| crystal | space group | case | theory | remark | result |
|---|---|---|---|---|---|
| Zr2VSi2 | P4/mbm | - | r2SCAN meta-GGA | - | cell parameter a 6.671 angstrom; c 3.807 angstrom |
| barium hafnium oxide (BaHf2O5) | C2/m | arsenic-on-oxygen substitution (As(O)) (site 3 of 8), 1 in 30 | r2SCAN meta-GGA | - | calculated energy separation between the highest filled and lowest empty states 1.308 eV |
| Sr2AuZn5 | P21/m | Pt substituting for Au, 1 in 4 | r2SCAN meta-GGA | - | energy of substitution -0.30 eV |
| chromium palladium telluride (CrPd14Te) | P4/mmm | neutral vacancy on the palladium sublattice (V(Pd)) (site 1 of 5), 32-atom cell, from the pure elements | r²SCAN+rVV10 | - | ΔE_f 1.59 eV |
| TaRuRhGa | I-4m2 | (100) surface, 4.1 Å film | HISS | - | density of states within about 0.2 eV of the Fermi energy 0.619 states/eV per atom |
| CoGa2Al6 intermetallic | P-62m | (10-10) slab, 17.8 Å film | HSE06 hybrid DFT | - | E_vac − E_F 4.28 eV |
| silver aluminum indium selenide (AgAl2In3Se8) | P-4 | - | PET-OMAD-S+D3(BJ) (machine-learned potential) | - | bulk modulus 45 GPa |
| Pb2SeTe | R3m | arsenic-on-selenium substitution (As(Se)), 1 in 7 | r2SCAN meta-GGA | doubtful | energy of substitution 1.76 eV |